ordered AlAs0.5P0.5 in P3m1, SL with (m, n) = (2, 2) by PBEsol -> electron effective mass 0.36 electron masses
SbAsS2I2 in P21/m, 2 + 2 superlattice by PBE+D3(BJ) -> electron effective mass 0.27 electron masses